First-principles data

formula, space group, functional, remark, net magnetization [μ_B/atom]
Ni16USi7O32, #215, r²SCAN+U, the magnetic order is undecided, 0.04
TbNi2Si2, I4/mmm, r2SCAN, 4f moments left out, 0.00
Mg2Ir5AlB2, #127, r2SCAN, -, 0.00
Ba20Ca20Mg18Al3P39, Cm, LAK, -, 0.00
Li2Pt2Ti2O9, #165, r2SCAN, -, 0.00
Ca15Rh(O2)16, #139, PBE0, the magnetic order is undecided, 0.06
Ca2MgAgCd2As4, #12, r2SCAN, -, 0.00
TlAl7Cr8Sb8O48, #35, r²SCAN+U, the magnetic order is undecided, 0.22
Hf2GeAsS4, #164, HSE06, -, 0.00
ZrCu2Si2, #129, r2SCAN, -, 0.00
YOs2B2, Fddd, r2SCAN, -, 0.00
Si35C37, #111, HSE06, -, 0.00
Hf5N4Te3, #187, r2SCAN, -, 0.00
Co5Ni2Sn6Sb, #191, r2SCAN, the magnetic order is undecided, 0.00
AgAuAl2O4, #166, r2SCAN, -, 0.00
Sr3SnTe4, #160, r²SCAN+rVV10, -, 0.00
Sr2CoSb2, #122, r²SCAN+rVV10, -, 0.00
In8Al4SbAs11, #8, r²SCAN+rVV10, -, 0.00
Cs2Pt, #194, HSE06+D3, -, 0.00
CaPt17S36, #10, HSE06+D3, -, 0.00
Mg2PdO4, #91, r²SCAN+rVV10, -, 0.00
Ir8Zn4GaSi3, #221, r2SCAN, -, 0.00
Cu3Ti3O8, #212, r2SCAN, the magnetic order is undecided, 0.00
KBaB3O6, #182, r2SCAN, -, 0.00
ScNi4Si, #194, r2SCAN, -, 0.00
KVO2, #12, r²SCAN+U, -, 0.00
TiRhPtAl7, #107, r2SCAN, -, 0.00
ScVO4, #63, r2SCAN, -, 0.00
Ag23PbZnO4(PO4)7, #1, r²SCANh, -, 0.00
Ti2TaO2N, C2/m, r2SCAN, -, 0.00
Fe4Ni3Pt2, #139, r2SCAN, the magnetic order is undecided, 1.64
CuNbF8, #14, r²SCAN+rVV10, -, 0.00